NpPrBaO6 (space group P-31c) by DFT (r2SCAN) -> formation enthalpy -3.09 eV/atom
Ca2Rh12Ge7 (space group P-6) by DFT (r2SCAN) -> Ca-3d N(E_F) per eV per Ca atom 0.16, Rh-4d N(E_F) per eV per Rh atom 0.57, Ge-4s N(E_F) per eV per Ge atom 0.039, Ge-4p N(E_F) per eV per Ge atom 0.24
Co3NiF8 (space group P1) by r2SCAN+U -> maximum sphere-projected spin moment 2.58 Bohr magnetons
Ga11Ti5 (space group P4mm) by DFT (r2SCAN) -> volume-normalised absorption cross-section of a small spherical particle in water over 400–700 nm 9.5 μm²/μm³, volume-normalised absorption cross-section of a small spherical particle in water over 700–1350 nm 4.0 μm²/μm³
Pd5NbP (space group P4/mmm) by DFT (r2SCAN) -> density of states at the Fermi level 0.68 per eV per atom
Ca8Pt3Au2 (space group Cmmm) by DFT (r2SCAN) -> volume-normalised absorption cross-section of a small spherical particle in water over 400–700 nm 39 μm²/μm³, volume-normalised absorption cross-section of a small spherical particle in water over 700–1350 nm 5.3 μm²/μm³
orthorhombic neodymium pentaphosphate by DFT (r2SCAN) -> electron mass parallel to the a-axis 0.55 m_e, m_e*[010] 0.59 m_e, effective electron mass in the c direction 0.60 m_e
V4AgS8 (space group F-43m) by DFT (r2SCAN) -> mean Bader atomic volume of silver 19.5 Å³, mean Bader atomic volume of vanadium 9.2 Å³, mean Bader atomic volume of sulfur 22.8 Å³
RbMoF4 (space group P21/c) by r2SCAN+U -> effective mass of holes normal to the (100) plane 24 m_e, m_h* along b 28 m_e
LiMgIrCl6 (space group P-31c) by DFT (r2SCAN) -> unsigned quadrupole coupling constant (QCC) of Mg 1.45 MHz, position of the highest-frequency peak in the magnesium NQR spectrum 0.434 MHz, principal component of the electric field gradient at the chlorine site 18.2 ×10²¹ V/m², quadrupole asymmetry parameter for chlorine 0.63, unsigned quadrupole coupling constant (QCC) of Cl 35.9 MHz, position of the highest-frequency peak in the chlorine NQR spectrum 19.1 MHz
GaPdLiO4 (space group Imma) by r2SCAN shifted to the HSE06 gap -> static refractive index n(0) 2.25, clamped-ion dielectric permittivity ε(∞) 5.07, RI at 589 nm 2.36, long-wavelength birefringence 0.174, birefringence at 589 nm 0.197, reciprocal dispersive power 16
NpLi3O4 (space group I4/mmm) by DFT (r2SCAN) -> calculated minimum direct band gap 1.19 eV, calculated fundamental gap including spin–orbit effects 0.82 eV